DFT results

the surface reaction CHCHCCHCHC(ads) + O(ads) → CCHCHCCHC(ads) + OH(ads) on Ru(10$\bar{1}$1) was studied in RPBE//rev-vdW-DF2 (remark: not checked against measurements), where its reaction energy (each species adsorbed separately) equals 0.11 eV. C on Si's site next to a vacancy of Si in alpha-quartz SiO2 (P3221) (charge -3, spin 1/2, about C1 symmetry, nucleus: Si with 4 O at 1.60 to 1.64 Å, 1.6 Å from the atom with the most spin) was studied in HSE (remark: HSE06, which gave the structure, may spread the hole too far; the isotropic part lacks core polarization), where its principal ²⁹Si hyperfine value (smallest in size) equals 28.5 MHz, its principal ²⁹Si hyperfine value (middle in size) equals 34.3 MHz and its principal ²⁹Si hyperfine value (largest in size) equals 36.4 MHz. Within r2SCAN+rVV10, B-doped wurtzite AlN with B on 8.33% of cation sites, filling adjacent (0001) planes one after another (stress-free, Al44B4N48 cell, single domain) (remark: not checked against measurements) is found to have an elastic constant C11 of 405 GPa, an elastic constant C12 of 138 GPa, an elastic constant C13 of 112 GPa, an elastic constant C33 of 397 GPa and an elastic constant C44 of 125 GPa. the conversion of HF and Si(GeH$_3$)(SiH$_3$)$_2$(SiH$_2$OH) to SiH$_2$F(OH) and SiH(GeH$_3$)(SiH$_3$)$_2$ in an aqueous medium (undissociated molecules at 1 mol/L in pure water, no explicit solvent) was studied in DLPNO-CCSD(T)/CBS//B3LYP-D4 plus ωB97M-V/SMD solvation (remark: checked against only a few measurements; the continuum hydrates HF too weakly), where its Gibbs energy of reaction at 25 °C equals -132.6 kJ/mol. wurtzite Al0.67Sc0.33N with La on 8.33% of the cation sites (stress-free, one quasi-random Al28Sc16La4N48 cell, single domain) was studied in LDA (remark: the same calculation in r2SCAN+rVV10 missed its lab check), where its piezoelectric constant d33 equals 25.7 pm/V, its piezoelectric constant d31 equals -10.0 pm/V, its piezoelectric constant d15 equals -5.8 pm/V and its piezoelectric constant d33,f of a clamped film (along c) equals 13.09 pm/V. Within LAK + Landauer transport, an interstitial C solute at the asymmetric Σ75 CSL boundary (3 $\bar{4}$ 0)/(2 $\bar{1}$1 10) (misorientation angle 52.2°) in CsCl-structure RuAl (site ranked 16 of 125 from the most stable by a learned potential, 0.75 solute atoms per nm²) (remark: the same calculation in r2SCAN missed its lab check on pure metals' clean boundaries) is found to have a specific resistance added to the clean boundary's of 0.186 fΩ m², a specific resistance of 1.60 fΩ m², a mean electron reflection probability (incident from the (3 -4 0) grain) of 68.4 %, a mean electron reflection probability (incident from the (2 -11 10) grain) of 68.5 % and a Landauer conductance per area of 0.4279 ×10¹⁵ S/m². the gas-phase ion-pair dissociation e⁻ + WF$_4$Cl$_2$ → WF$_3$Cl$_2$⁺ + F⁻ + e⁻ was studied in PBE0-D3(BJ)//ωB97X-D3(BJ) (remark: not checked against measurements), where its thermochemical threshold energy at 0 K equals 9.80 eV. Within LAK on r2SCAN geometries, an O atom (bonded to 4 Zn; 3.40 Å from the defect) at an O vacancy (charge +2; the missing O was bonded to 1 In, 1 Ga and 2 Zn; nearest metals Zn at 1.7 Å, Zn at 2.1 Å, Ga at 2.3 Å, In at 2.7 Å and Zn at 3.1 Å) in amorphous oxide with a metal composition of In:Ga:Zn = 1:1:4 (remark: such values missed their lab check; a learned potential made the glass) is found to have a quadrupole coupling C_Q of ¹⁷O of -2.29 MHz. Nb$_{\mathrm{Zn}}$ in ZnInGaO$_4$ (R3m) (ordered model, charge +3, no free-carrier scattering, 1e20 defects/cm³, 300 K, relaxation-time approximation) was studied in PBEsol (partly with r2SCAN force constants) + T-matrix and Boltzmann transport (remark: the same calculation in r2SCAN missed its lab check on dopants that give free carriers; the defect's scattering is probably a little low; the real, disordered material conducts heat much less well), where its phonon frequency (below which 50% of the heat is carried) equals 1.3 THz and its phonon mean free path (below which 50% of the heat is carried) equals 240 nm. Within r2SCAN+rVV10, an unsupported 5-cation-layer slab model of the brookite TiO$_2$ (210) surface (indexed on a 9.2 × 5.4 × 5.1 Å cell, bare) (remark: not checked against measurements) is found to have a surface energy (mean of both faces) of 1.12 J/m² and a magnitude of the difference between its faces' vacuum levels of 0.00 eV. The reaction MoF6 → MoF5* + F* (dissociative adsorption) on adsorbate-free α-Al$_2$O$_3$(0001) surface (1.37 nm² cell) was studied in rev-vdW-DF2//r2SCAN+rVV10 (remark: not checked against measurements; the path was followed in a higher electronic state; the surface has already gained unpaired spins), where its adsorption energy before reaction (negative if bound) equals -1.27 eV. Within r2SCAN+rVV10, a w-AlN(0001) parallel-plate capacitor (CoSi$_2$(110) plates, shorted, V = 0) (8 cation planes thick, fluorite-type CoSi2 strained to fit the film, abrupt single-domain model, planes counted from the interface that the polarization points away from) (remark: not checked against measurements) is found to have a density of states at the Fermi level in cation plane 7 of 0.0047 per eV per cation and a density of states at the Fermi level in cation plane 8 of 0.032 per eV per cation. SiCl$_3$N(C(CH$_3$)(NCH(CH$_3$)$_2$))(CH(CH$_3$)$_2$) adsorbed at the NiSi(111) facet with mixed nickel and silicon termination was studied in rev-vdW-DF2 (remark: a lower, chelated state may have been missed), where its zero-point energy change on adsorption equals -0.04 eV, its net Bader charge on the adsorbate equals -1.25 e, its work function change on adsorption (one adsorbate per 1.54 nm²) equals -0.18 eV and its highest harmonic wavenumber of the adsorbate equals 3050 cm-1. Within RPBE//r2SCAN+rVV10, the reaction CH3* + H* → CH4(g) (recombinative desorption) at two neighbouring top atoms (Ga-CH3 and Ga-H) on H-terminated In$_{0.25}$Ga$_{0.75}$N(0001) apart from the reaction site (H on three top atoms in four, 1.11 nm² cell) (remark: r2SCAN+rVV10 missed its lab check on barriers; one random arrangement of the alloy) is found to have an activation barrier of 2.28 eV and a reverse barrier (from the adsorbed products) of 0.91 eV. Hf$_{0.5}$Zr$_{0.5}$O$_2$ with tungsten on 6.25% of its cation sites and charge-compensating vacancies on 3.12% of its cation sites, in the polar orthorhombic Pca2_1 phase (stress-free, one quasi-random Zr15Hf14W2O64 cell, single domain, axis 1 the long one and 3 along the polarization as counted from fluorite) was studied in r2SCAN+rVV10 (remark: not checked against measurements), where its elastic constant C44 equals 85 GPa, its elastic constant C55 equals 83 GPa and its elastic constant C66 equals 122 GPa. An In atom (bonded to 5 O; 3.76 Å from the defect) at an O vacancy holding two H (charge 0; as two H on metals; the missing O was bonded to 3 In; nearest metals In at 2.0 Å, In at 2.2 Å, In at 2.5 Å, Zn at 2.6 Å and In at 3.6 Å) in amorphous oxide with a metal composition of In:Ga:Zn = 3:1:1 was studied in LAK on r2SCAN geometries (remark: such values missed their lab check, which had only other elements; a learned potential made the glass), where its quadrupole coupling C_Q of ¹¹⁵In equals 99 MHz. wurtzite Al0.67Sc0.33N with Ca on 4.17% of the cation sites and Si on 4.17% of the cation sites (stress-free, one quasi-random Al28Sc16Si2Ca2N48 cell, lowest unconstrained path found for polarization reversal in 48 formula units) was studied in HSE06 on r2SCAN+rVV10 geometries, where its calculated band gap (at the transition state) equals 3.83 eV. Gd on In's site in zinc-blende InP (F-43m) (neutral, 1e20 defects/cm³) was studied in HSE06 (partly with r2SCAN force constants) + T-matrix and Boltzmann transport (remark: the same calculation in r2SCAN missed its lab check), where its lattice thermal conductivity at 300 K (free paths limited by boundaries to 20 nm) equals 3.97 W/(m K), its lattice thermal conductivity at 300 K (free paths limited by boundaries to 100 nm) equals 8.76 W/(m K) and its lattice thermal conductivity at 300 K (free paths limited by boundaries to 1000 nm) equals 16.5 W/(m K). the gas-phase reaction Si3H8 + NH3 → SiH(SiH3)2(NH2) + H2 was studied in transition-state theory on PBE0-D3(BJ) (remark: not checked against measurements; the barrier from the reactants' complex may be much higher), where its log10 of the rate per molecule in s⁻¹ under 100 Pa of the co-reactant (200 °C) equals -13.3, its log10 of the rate per molecule in s⁻¹ under 100 Pa of the co-reactant (300 °C) equals -10.5 and its log10 of the rate per molecule in s⁻¹ under 100 Pa of the co-reactant (400 °C) equals -8.6. Within r2SCAN+rVV10, the reaction C6H6N* + H2O → aniline + OH* at a full inhibitor layer of aniline (bound by aniline → C6H6N* + ½ H2; 4.5 per nm²) on bare TiN(100) (1.78 nm² cell) is found to have a Bader charge of the reacting Ti atom at the transition state of 1.97 e, a Bader charge of the reacting N atom at the transition state of -1.28 e, a Bader charge of the reacting O atom at the transition state of -1.22 e and a Bader charge of the reacting H atom at the transition state of 0.57 e. near-interface regular Si–O bond, a-HfO$_2$ on a-SiO$_2$ (1.3 Å into the amorphous SiO2 from interface 1, total charge 0, reaction: Si-O + H2 → Si-H + H-O) was studied in r2SCAN+rVV10 + transition-state theory with a kT/h prefactor (remark: one path at one site in one model; not checked against measurements), where its log10 of the zero-point-corrected forward rate per second (at 125 °C) equals -38.0 and its log10 of the zero-point-corrected forward rate per second (at 400 °C) equals -17.0. Within r²SCAN, (110) cleavage through a layer of substitutional S on Mo sites in Mo (Im$\bar{3}$m) (3.56 S per nm² or 1 per 4 primitive cells of the plane, neutral cell, cut between atomic planes 2.23 Å apart) is found to have a traction (at a rigid opening of 2.2 Å) of 7.83 GPa. Within r²SCAN, interstitial phosphorus (P$_{\mathrm{i}}$) diffusion in periclase (MgO) (path: the lowest for long-range travel, charge +3) (remark: a rival form or path lies close; not checked against measurements) is found to have a lowest principal value of the saddle's elastic dipole less the ground state's orientation average (positive if it expands the crystal) of -5.6 eV, a middle principal value of the saddle's elastic dipole less the ground state's orientation average (positive if it expands the crystal) of 2.7 eV and a highest principal value of the saddle's elastic dipole less the ground state's orientation average (positive if it expands the crystal) of 15.5 eV. Ca-substituted wurtzite ZnO (4.17% cation-site substitution) (stress-free, one quasi-random Zn46Ca2O48 cell, single domain) was studied in r²SCAN (remark: the same calculation in r2SCAN+rVV10 missed its lab check), where its piezoelectric constant d33 equals 13.7 pm/V, its piezoelectric constant d31 equals -6.6 pm/V, its piezoelectric constant d15 equals -13.1 pm/V and its piezoelectric constant d33,f of a clamped film (along c) equals 6.49 pm/V. C on Si's site next to O on N's site in β-Si3N4 (P63/m) (charge 0, spin 1/2, on the N site with 3 Si at a mean 1.73 Å, about Cs symmetry) was studied in PBEsol on HSE06 geometries, where its net spin on all the C atoms equals 0.56 electrons, its net spin on all the N atoms equals 0.29 electrons, its net spin on all the O atoms equals 0.00 electrons and its net spin on all the Si atoms equals 0.15 electrons. Within r2SCAN+rVV10, Y-substituted wurtzite AlN (4.17% cation-site substitution) (stress-free, one quasi-random Al46Y2N48 cell, uniform polarization reversal through the layered hexagonal structure) (remark: not checked against measurements) is found to have a switching barrier of 224.9 meV per formula unit and an energy of the reversed state relative to the start, with the dopants left in place of 0.0 meV per formula unit. the gas-phase reaction SiH3(vinyl) → SiH3 + vinyl was studied in CCSD(T)//PBE0-D3(BJ) (remark: not checked against measurements), where its bond dissociation enthalpy at 298 K equals 398.5 kJ/mol. Within RPBE + harmonic transition-state theory on rescaled rev-vdW-DF2 geometries and vibrations, outward diffusion of F at the Al(111) surface (2.0 F atoms/nm², from its most stable site 2.15 to 4.3 Å deep to that up to 2.15 Å deep) (remark: not checked against measurements) is found to have a log10 of the rate constant in s⁻¹ (200 °C) of 6.5, a log10 of the rate constant in s⁻¹ (300 °C) of 7.6 and a log10 of the rate constant in s⁻¹ (400 °C) of 8.3. Cu$_{\mathrm{Si}}$ in TaSi$_2$ (P6$_2$22) was studied in r²SCAN (remark: not checked against measurements), where its solution energy (against bulk Cu and bulk Si) equals 0.76 eV. NH$_2$⁻ formation from gaseous HfF$_3$(NH$_2$) by electron-induced ion-pair dissociation, leaving HfF$_3$⁺ was studied in r2SCAN-D4//ωB97X-D3(BJ) (remark: not checked against measurements), where its thermochemical threshold energy at 0 K equals 11.97 eV. the gas-phase reaction SiH3(SiCl3) → SiH3 + SiCl3 was studied in a collision-limit estimate on r2SCAN-D4//PBE0-D3(BJ) (remark: not checked against measurements), where its log10 of an upper bound on the high-pressure rate constant in s⁻¹ (200 °C) equals -14.2, its log10 of an upper bound on the high-pressure rate constant in s⁻¹ (300 °C) equals -8.5 and its log10 of an upper bound on the high-pressure rate constant in s⁻¹ (400 °C) equals -4.5. Within ωB97M-V//ωB97X-D3(BJ), the gas-phase bond fission of IrClBr$_2$ yielding IrBr$_2$ + Cl (remark: not checked against measurements) is found to have a bond dissociation energy at 0 K of 2.41 eV.